r2SCAN molecular dynamics predicts that the recoil ejection of SiH from the surface of Si(111):H (1 H on each outermost Si) (single trajectory, recoil energy 8.74 eV, whole SiH group kicked along the outward surface normal, 3 Si–Si bonds to the surface, group's Si atom 1.50 Å below the topmost atom, 1.15 nm² cell, 0 K) has a kinetic energy of the SiH along the normal (at 7.2 fs) of 7.71 eV, a kinetic energy of the SiH along the normal (at 15.06 fs) of 5.32 eV, a kinetic energy of the SiH along the normal (at 25.26 fs) of 2.69 eV, a kinetic energy of the SiH along the normal (at 37.77 fs) of 1.47 eV, a kinetic energy of the SiH along the normal (at 56.36 fs) of 0.86 eV and a kinetic energy of the SiH along the normal (at 79.9 fs) of 0.48 eV.